Relaxed structures from a DFT study of these cases:
- (benzene)(1,3-cyclohexadiene)ruthenium adsorbed on TiN(111), with a full layer of O in the places of the next N, and H on one O in three
- the reaction O-H* + Ru(C6H6)(chd) → O-Ru(C6H6)(chd·H)* (Ru(C6H6)(chd) = (benzene)(1,3-cyclohexadiene)ruthenium) on TiN(111), with a full layer of O in the places of the next N, and H on one O in three
- the reaction O-H* + Ru(C6H6)(chd) → O-Ru(chd)(C6H6·H)* (Ru(C6H6)(chd) = (benzene)(1,3-cyclohexadiene)ruthenium) on TiN(111), with a full layer of O in the places of the next N, and H on one O in three
- the reaction Ru(C6H6)(chd) → Ru(C6H6)* + chd (Ru(C6H6)(chd) = (benzene)(1,3-cyclohexadiene)ruthenium) on TiN(111), with a full layer of O in the places of the next N, and H on one O in three
- the reaction Ru(C6H6)(chd) → C12H13Ru* + H* (by C-H scission; Ru(C6H6)(chd) = (benzene)(1,3-cyclohexadiene)ruthenium) on TiN(111), with a full layer of O in the places of the next N, and H on one O in three

They can include metastable forms and reference structures, such as a clean host or a free molecule. Learned potentials proposed many of the starting structures, and made any amorphous part.

A slab (C12H18N36O24RuTi48), relaxed in r2SCAN+rVV10 with the first 48 atoms held:
139
Lattice="10.3475 0 0 -5.1737 8.9612 0 0 0 32.5" pbc="T T F"
O 1.725 0 6
O 6.898 0 6
O -0.862 1.494 6
O 4.312 1.494 6
O 1.725 2.987 6
O 6.898 2.987 6
O -0.862 4.481 6
O 4.312 4.481 6
O -3.449 5.974 6
O 1.725 5.974 6
O -0.862 7.468 6
O 4.312 7.468 6
Ti 3.449 0 6.95
Ti 8.623 0 6.95
Ti 0.862 1.494 6.95
Ti 6.036 1.494 6.95
Ti -1.725 2.987 6.95
Ti 3.449 2.987 6.95
Ti 0.862 4.481 6.95
Ti 6.036 4.481 6.95
Ti -1.725 5.974 6.95
Ti 3.449 5.974 6.95
Ti -4.312 7.468 6.95
Ti 0.862 7.468 6.95
N 0 0 8.169
N 5.174 0 8.169
N 2.587 1.494 8.169
N 7.761 1.494 8.169
N 0 2.987 8.169
N 5.174 2.987 8.169
N -2.587 4.481 8.169
N 2.587 4.481 8.169
N 0 5.974 8.169
N 5.174 5.974 8.169
N -2.587 7.468 8.169
N 2.587 7.468 8.169
Ti 1.725 0 9.389
Ti 6.898 0 9.389
Ti -0.862 1.494 9.389
Ti 4.312 1.494 9.389
Ti 1.725 2.987 9.389
Ti 6.898 2.987 9.389
Ti -0.862 4.481 9.389
Ti 4.312 4.481 9.389
Ti -3.449 5.974 9.389
Ti 1.725 5.974 9.389
Ti -0.862 7.468 9.389
Ti 4.312 7.468 9.389
N 0.863 1.5 10.611
N 6.036 1.49 10.607
N -1.72 2.988 10.611
N 3.453 2.987 10.612
N 0.861 4.483 10.616
N 6.034 4.476 10.613
N -1.729 5.978 10.613
N 3.449 5.975 10.609
N -4.309 7.469 10.616
N 0.862 7.464 10.612
N -1.728 8.956 10.613
N 3.449 8.958 10.608
Ti -0.006 0.012 11.829
Ti 2.592 1.492 11.845
Ti 7.763 1.5 11.821
Ti 5.184 2.967 11.837
Ti -2.587 4.481 11.84
Ti 2.593 4.473 11.827
Ti -0.014 5.984 11.843
Ti 5.175 5.968 11.834
Ti 2.587 7.461 11.842
Ti -0.009 8.96 11.827
Ti -0.001 2.99 11.85
Ti -2.588 7.468 11.857
N 1.724 8.948 13.042
N 4.306 1.509 13.055
N 9.483 1.491 13.069
N 1.708 2.985 13.065
N 6.884 2.998 13.053
N -0.861 4.462 13.068
N 4.306 4.486 13.073
N -3.438 5.983 13.069
N 1.735 5.978 13.064
N -0.858 7.47 13.086
N 4.304 7.453 13.055
N -3.434 8.948 13.068
Ti 3.513 0.056 14.245
Ti 0.907 1.417 14.246
Ti 6.044 1.448 14.181
Ti 3.369 3.003 14.244
Ti 8.55 2.975 14.222
Ti 0.897 4.541 14.24
Ti 5.965 7.467 14.238
Ti 3.47 8.948 14.242
Ti 6.064 4.552 14.251
Ti -1.689 5.89 14.254
Ti 3.436 5.992 14.348
Ti 0.85 7.46 14.297
O 2.584 1.5 15.249
O 10.344 0 15.259
O 7.693 1.433 15.324
O 2.588 4.484 15.265
O 7.752 4.463 15.275
O 0 5.97 15.261
O 5.168 5.973 15.265
O 2.585 7.483 15.267
O 5.28 0.037 15.397
O -0.006 2.977 15.382
O 5.166 2.994 15.365
O -2.586 7.467 15.379
H 5.259 2.848 16.321
H -0.002 2.986 16.346
H -2.598 7.474 16.343
H 9.248 0.696 16.983
H 3.575 1.122 17.032
H -0.533 7.332 16.973
Ru 6.713 0.768 17.093
H 8.036 2.954 17.089
C 8.77 1.038 17.896
C 8.107 2.308 17.959
C -0.478 7.562 18.035
C 3.792 0.975 18.089
H -2.59 8.138 18.131
C 0.864 8.163 18.394
C 5.194 1.414 18.456
H -0.557 6.594 18.545
C -1.611 8.481 18.493
H 3.082 1.62 18.62
H 1.667 7.459 18.599
H 5.297 2.444 18.791
C 6.074 0.457 19.049
H 4.605 8.471 19.05
C 9.24 0.449 19.106
C 7.967 2.943 19.228
H 7.528 3.934 19.27
H -1.666 8.432 19.586
H 6.808 0.715 19.793
C 9.071 1.079 20.308
C 8.429 2.346 20.368
H 9.452 0.632 21.219
H 8.335 2.85 21.323

A slab (C6H10N36O24RuTi48, net moment 0.8 μB), relaxed in r2SCAN+rVV10 with the first 48 atoms held:
125
Lattice="10.3475 0 0 -5.1737 8.9612 0 0 0 32.5" pbc="T T F"
O 1.725 0 6
O 6.898 0 6
O -0.862 1.494 6
O 4.311 1.494 6
O 1.725 2.987 6
O 6.898 2.987 6
O -0.862 4.481 6
O 4.311 4.481 6
O -3.449 5.974 6
O 1.725 5.974 6
O -0.862 7.468 6
O 4.312 7.468 6
Ti 3.449 0 6.95
Ti 8.623 0 6.95
Ti 0.862 1.494 6.95
Ti 6.036 1.494 6.95
Ti -1.725 2.987 6.95
Ti 3.449 2.987 6.95
Ti 0.862 4.481 6.95
Ti 6.036 4.481 6.95
Ti -1.725 5.974 6.95
Ti 3.449 5.974 6.95
Ti -4.311 7.468 6.95
Ti 0.862 7.468 6.95
N 0 0 8.17
N 5.174 0 8.17
N 2.587 1.494 8.17
N 7.761 1.494 8.17
N 0 2.987 8.17
N 5.174 2.987 8.17
N -2.587 4.481 8.17
N 2.587 4.481 8.17
N 0 5.974 8.17
N 5.174 5.974 8.17
N -2.587 7.468 8.17
N 2.587 7.468 8.17
Ti 1.725 0 9.389
Ti 6.898 0 9.389
Ti -0.862 1.494 9.389
Ti 4.311 1.494 9.389
Ti 1.725 2.987 9.389
Ti 6.898 2.987 9.389
Ti -0.862 4.481 9.389
Ti 4.311 4.481 9.389
Ti -3.449 5.974 9.389
Ti 1.725 5.974 9.389
Ti -0.862 7.468 9.389
Ti 4.312 7.468 9.389
N 0.861 1.495 10.612
N 6.032 1.495 10.612
N -1.722 2.986 10.611
N 3.452 2.987 10.611
N 0.861 4.477 10.611
N 6.032 4.477 10.612
N -1.727 5.977 10.613
N 3.449 5.981 10.616
N -4.307 7.468 10.614
N 0.866 7.466 10.614
N -1.725 8.953 10.615
N 3.447 8.956 10.612
Ti 5.182 0 11.842
Ti 2.588 1.488 11.83
Ti 7.757 1.488 11.83
Ti -2.588 4.483 11.831
Ti 2.589 4.483 11.83
Ti -0.003 5.972 11.837
Ti 5.181 5.97 11.841
Ti 5.172 8.96 11.837
Ti 0 2.987 11.852
Ti 5.169 2.986 11.85
Ti -2.589 7.459 11.865
Ti 2.584 7.477 11.866
N -0.849 1.489 13.052
N 4.312 1.502 13.066
N 1.714 2.985 13.064
N 6.881 2.986 13.052
N -0.849 4.482 13.052
N 4.312 4.468 13.066
N -3.445 5.984 13.076
N 1.73 5.987 13.07
N -0.878 7.459 13.076
N 4.296 7.473 13.077
N -3.444 8.944 13.071
N 1.729 8.948 13.075
Ti 3.488 0.067 14.249
Ti 0.906 1.415 14.245
Ti 6.056 1.419 14.226
Ti 8.587 2.985 14.162
Ti 0.905 4.555 14.246
Ti 6.054 4.551 14.227
Ti 3.488 5.903 14.248
Ti 8.652 0.075 14.251
Ti 3.358 2.985 14.252
Ti -1.693 5.895 14.25
Ti 0.771 7.461 14.259
Ti 5.944 7.471 14.259
O 5.171 0.001 15.282
O 10.341 0.008 15.288
O 2.585 1.488 15.274
O 0.032 2.985 15.344
O 7.739 4.411 15.35
O 2.585 4.481 15.274
O -0.006 5.961 15.288
O 5.172 5.968 15.282
O 7.739 1.558 15.35
O 5.149 2.985 15.36
O -2.589 7.461 15.388
O 2.584 7.469 15.388
H -0.083 2.983 16.305
H 5.222 2.983 16.326
H 2.592 7.438 16.349
H -2.581 7.489 16.349
Ru 7.786 2.985 16.931
H -1.262 5.14 18.45
H 6.578 0.833 18.533
H 9.07 0.822 18.453
H 6.593 5.146 18.532
C 7.119 1.769 18.609
C 8.542 1.762 18.562
C -1.078 2.98 18.583
H 0.006 2.976 18.562
C -1.797 4.204 18.56
C 7.128 4.207 18.608
H 5.32 2.994 18.737
C 6.402 2.99 18.69

A slab (C12H18N36O24RuTi48), relaxed in r2SCAN+rVV10 with the first 48 atoms held:
139
Lattice="10.3475 0 0 -5.1737 8.9612 0 0 0 32.5" pbc="T T F"
O 1.725 0 6
O 6.898 0 6
O -0.862 1.494 6
O 4.312 1.494 6
O 1.725 2.987 6
O 6.898 2.987 6
O -0.862 4.481 6
O 4.312 4.481 6
O -3.449 5.974 6
O 1.725 5.974 6
O -0.862 7.468 6
O 4.312 7.468 6
Ti 3.449 0 6.95
Ti 8.623 0 6.95
Ti 0.862 1.494 6.95
Ti 6.036 1.494 6.95
Ti -1.725 2.987 6.95
Ti 3.449 2.987 6.95
Ti 0.862 4.481 6.95
Ti 6.036 4.481 6.95
Ti -1.725 5.974 6.95
Ti 3.449 5.974 6.95
Ti -4.312 7.468 6.95
Ti 0.862 7.468 6.95
N 0 0 8.17
N 5.174 0 8.17
N 2.587 1.494 8.17
N 7.761 1.494 8.17
N 0 2.987 8.17
N 5.174 2.987 8.17
N -2.587 4.481 8.17
N 2.587 4.481 8.17
N 0 5.974 8.17
N 5.174 5.974 8.17
N -2.587 7.468 8.17
N 2.587 7.468 8.17
Ti 1.725 0 9.389
Ti 6.898 0 9.389
Ti -0.862 1.494 9.389
Ti 4.312 1.494 9.389
Ti 1.725 2.987 9.389
Ti 6.898 2.987 9.389
Ti -0.862 4.481 9.389
Ti 4.312 4.481 9.389
Ti -3.449 5.974 9.389
Ti 1.725 5.974 9.389
Ti -0.862 7.468 9.389
Ti 4.312 7.468 9.389
N 0.86 1.495 10.619
N 6.038 1.5 10.61
N -1.721 2.99 10.615
N 3.453 2.983 10.616
N 0.858 4.476 10.612
N 6.03 4.476 10.612
N -1.728 5.98 10.611
N 3.443 5.971 10.614
N -4.312 7.467 10.614
N 0.868 7.47 10.612
N -1.724 8.96 10.615
N 3.451 8.957 10.616
Ti 5.182 0.011 11.846
Ti 2.58 1.49 11.837
Ti 7.767 1.491 11.838
Ti 7.753 4.486 11.839
Ti -0.001 5.975 11.823
Ti 5.168 5.98 11.84
Ti 0.008 0.001 11.852
Ti 0.004 2.981 11.865
Ti 5.17 2.978 11.864
Ti 2.577 4.465 11.85
Ti -2.599 7.481 11.864
Ti 2.596 7.464 11.858
N -0.859 1.499 13.078
N 4.315 1.505 13.073
N 1.714 2.991 13.064
N 6.882 2.984 13.07
N -0.858 4.47 13.068
N 4.317 4.469 13.067
N -3.436 5.971 13.056
N 1.733 5.986 13.067
N -0.872 7.457 13.053
N 4.298 7.465 13.079
N 1.724 8.95 13.058
N -3.449 8.959 13.077
Ti 3.508 0.013 14.192
Ti 8.585 0.055 14.215
Ti 6.084 1.426 14.25
Ti 0.891 1.482 14.19
Ti 3.399 3.018 14.22
Ti 8.53 2.987 14.247
Ti 0.902 4.559 14.238
Ti 5.996 7.404 14.19
Ti 0.783 7.461 14.242
Ti 6.079 4.547 14.25
Ti -1.684 5.9 14.253
Ti 3.486 5.893 14.256
O 7.761 1.492 15.295
O -2.587 4.485 15.29
O 2.578 4.465 15.293
O -0.002 5.972 15.284
O 5.171 5.972 15.294
O 0.005 8.949 15.268
O -0.014 3.017 15.364
O 5.171 2.989 15.387
O -2.576 7.48 15.35
O 2.576 7.458 15.397
O 5.177 8.945 15.404
O 2.558 1.419 15.535
H 5.169 3.023 16.349
H -0.011 3.137 16.318
H -2.544 7.67 16.307
H 2.496 7.435 16.354
H -5.053 8.89 16.361
C 2.605 1.483 16.909
H 4.702 0.904 17.133
H 5.989 6.524 17.198
H 0.502 1.708 17.318
C 3.82 1.294 17.628
H -1.936 6.089 17.648
C 1.488 1.794 17.766
C -3.892 6.922 18.096
H 1.611 3.904 18.202
C -2.518 6.68 18.349
Ru -2.822 8.943 18.504
C 1.639 2.949 18.746
H 4.685 7.971 18.761
C 3.694 1.557 19.03
C 5.718 7.73 18.986
H 0.788 2.947 19.433
H 3.595 3.679 19.385
C 2.958 2.793 19.512
C -1.923 7.161 19.539
H 4.543 1.261 19.645
H -0.874 6.982 19.731
C -4.047 8.216 20.19
C -2.693 7.917 20.457
H 2.772 2.699 20.586
H -4.624 8.818 20.878
H -2.222 8.321 21.344
